| Compound | Space group | measured | Functional | ΔH_f [eV per atom] |
|---|---|---|---|---|
| BiGaWO6 | P312 | - | r²SCAN | -1.96 |
| boron orthophosphate | P-43n | - | r²SCAN+rVV10 | -2.49 |
| Zr2TlN MAX phase | - | - | r²SCAN | -1.12 |
| Ba3Bi4I2 | I4/mmm | - | r²SCAN+rVV10 | -1.24 |
| Ba2TiO3(TeO3) | R3m | - | HSE | -2.47 |
| potassium hexafluoroaurate(V) | R-3 | - | r²SCAN | -1.64 |
| CaAlSi | P-6m2 | - | r²SCAN | -0.44 |
| titanyl fluoride | C2/m | - | r²SCAN | -3.50 |
| ordered Ba0.5Ca0.5SnO3 | Pmc2_1 | - | HSE | -2.23 |
| RbYCdSe3 | Cmcm | - | r²SCAN | -1.59 |
| LiNiAl5 | P4/mmm | - | GGA-PBEsol | -0.27 |
| ThRhAlSi | Cmcm | - | r²SCAN | -0.95 |
| NaBa4Sb3O | I4/mcm | - | r²SCAN+rVV10 | -1.56 |
| LiZnGe | P-6m2 | - | r²SCAN | -0.28 |
| Hf3Zr3ReBi2 | Amm2 | - | r²SCAN | -0.31 |
| KBBr4 | Pnna | - | r²SCAN | -1.05 |
| Ca3La2Ge3 | P6_3/mcm | - | r²SCAN | -0.79 |
| LaLuBiO2 | C2/m | - | r²SCAN+rVV10 | -2.92 |
| YAu2Cl7 | P1 | - | r²SCAN+D4 | -1.28 |
| Ac3Si3F2 | Cmcm | - | r²SCAN+rVV10 | -1.99 |
| delta-hafnium(II) hydride | - | HfH2 (I4/mmm): formation enthalpy -133 kJ/mol (298 K) | r²SCAN | -0.52 |
| InBO2 | P2_1 | - | r²SCAN+rVV10 | -1.92 |
| ordered Mg0.8Hg0.2O | R-3m | - | r²SCAN | -2.44 |
| β-gallium monotelluride | - | GaTe (C2/m): formation enthalpy -78 kJ/mol, or -0.40421 eV/atom (298 K, calorimetry) | HSE06+D3 | -0.39 |